Simulation summary

Q: What does BEEF-vdW give for La$_{3}$Ag$_{2}$ (Fmmm, no. 69)?
A: The computed VBM–CBM gap is 0.00 eV.

Task: estimate the DFT-HSE06 result for CaNi$_{2}$F$_{6}$ (C2/m, no. 12).
Answer: computed VBM–CBM gap 6.41 eV